Compound, Space group, Method, Remark, Heat of formation [eV/atom]
HgZnCd2S4, Amm2, PBEsol+D3, doubtful: it includes the strain energy of another functional's geometry, -0.6